{"formula": "amorphous HfO2 with 6.7 F per nm²", "case": "F atom (bonded to 2 Hf of the surface) of reacted XeF2 (split into Xe (with no bond to the surface) and 2 × F (on Hf)), coverage 0.84 per nm²", "xc": "r2SCAN ΔSCF on r2SCAN+rVV10 geometries", "remark": "its lab check passed, but had no case like this; one small patch, and a learned potential made the glass; the surface is metastable, as it has a lower form; other products may be lower", "binding energy Eb of the fluorine 1s level with respect to the vacuum level of the surface without adsorbates (calibrated to one measured line) [eV]": 691.57}